{"formula": "tetragonal NbPd4", "sg": "I4/m, No. 87", "case": "neutral niobium monovacancy, Nb-rich limit, 40-atom supercell", "xc": "vdW-DF2", "remark": "doubtful: it includes the strain energy of another functional's geometry", "ΔEf [eV]": 1.53}
{"formula": "hexagonal La6RuNi4Al3Sn", "sg": "P-6m2, No. 187", "case": "neutral ruthenium-on-nickel antisite (12-fold site), 30-atom cell, chemical potentials of the pure elements", "xc": "HSE06 hybrid DFT", "remark": "doubtful: it includes the strain energy of another functional's geometry", "ΔEf [eV]": 0.44}